Simulation summary

PET-MAD-S 1.6 (machine-learned potential) run on Ba2Au (C2/m, No. 12) finished: volume = 41.6 Å³ per atom
PBEsol+DMFT run on MnSnAl (P42/mmc, No. 131) finished: theoretical band gap = 0.00 eV
DFT-r2SCAN run on NiSc (Cmcm) finished: density of states within about 0.2 eV of the Fermi level = 0.716 states/eV per atom, mean Fermi velocity = 3.454 10⁵ m/s, shear modulus (Hill average) = 30.92 GPa, Young's modulus (Hill average) = 84.21 GPa, Poisson's ratio (Hill average) = 0.362, longitudinal speed of sound in a polycrystal = 5.203 km/s
SCAN0 run on ZnSe finished: theoretical band gap = 3.36 eV [measured: band gap = 2.7 eV (p-type)]